{"formula": "PtZnF4", "sg": "I-4, #82", "xc": "PBEsol", "remark": "doubtful; without LO-TO splitting", "highest-frequency Γ mode without LO–TO splitting [cm^-1]": 594}
{"formula": "Ge2SiC", "sg": "Pmm2", "case": "+3% biaxial strain in the (001) plane", "xc": "PBEsol", "remark": "doubtful: the k-mesh, or the interpolation on it, may be too coarse", "V/N [Å³ per atom]": 16.4}